Crystal	Space group	Case	Theory	Theoretical E_gap [eV]
rhombohedral Hf2InCuO6	R3	-	evGW0@r2SCAN	2.7
MnRhCoSi	F-43m	-	HSE06	0.0
orthorhombic C4H10N2O2	Pnma	(100) plane strained biaxially by +1.6%, remaining dimensions unchanged	PBEsol+D3	4.3
monoclinic ordered HgS0.75Te0.125Se0.125	Pm	-	WC	0.0